* PdPt2Ni4 (space group C2/m): LDA (remark: doubtful: it includes the strain energy of another functional's geometry) heat of formation 0.0 eV/atom
* ordered Hf0.5Zr0.5Fe2 (space group P-3m1): rev-vdW-DF2 (remark: doubtful: it includes the strain energy of another functional's geometry) heat of formation -0.3 eV/atom
* Rb4HfS4 (space group I-42m): HSE06 heat of formation -1.4 eV/atom
* MoBiF6 (space group R-3): PBEsol heat of formation -2.3 eV/atom
* Ba4Cu2Au (space group P-1), atomic ordering with P-1 symmetry: r2SCAN+D4 (remark: doubtful: it includes the strain energy of another functional's geometry) heat of formation -0.1 eV/atom
* TlInCuCl2Br2 (space group Cmcm): PBEsol heat of formation -0.7 eV/atom
* Co2Fe4Ni3 (space group C2/m): PET-OMat-S (machine-learned potential) heat of formation 0.0 eV/atom
* ordered NbPd2In0.5Ga0.5 (space group Pmmm): r²SCAN heat of formation -0.4 eV/atom